DFT results

| crystal | case | functional | remark | change in adsorption energy from the clean surface (positive if weaker) [eV] |
|---|---|---|---|---|
| Ru(C6H6)(chd) adsorbed on Al-terminated RuAl(100) precovered with 22.3 Ru per nm² | 1.61 nm² cell, chd: 1,3-cyclohexadiene | r²SCAN+rVV10//rev-vdW-DF2 | the same calculation in rev-vdW-DF2 missed its lab check on clean surfaces; the surface itself rearranges; may include the slab's own magnetism; an adsorbate's ring lies on the surface, and has nearly left its metal; it may split as it lands; the search may have missed a lower arrangement of the layer; it binds differently on the clean surface | -6.26 |
| HCOOH adsorbed on the Rh(111) surface with 1.9 preadsorbed EtCp ligands per nm² | periodic surface cell of 1.57 square nanometres | optB88-vdW//rev-vdW-DF2 | the same calculation in rev-vdW-DF2 missed its lab check on clean surfaces; an adsorbed state may be short-lived; the clean surface's cell may differ in width | 0.06 |